Simulation summary

r2SCAN+U gives FeZnOF3 in P21/m, No. 11 a largest atomic moment of 3.87 μB, a magnetisation of 0.00 T and a lead of parallel spins over the best other order of -90 meV per magnetic atom.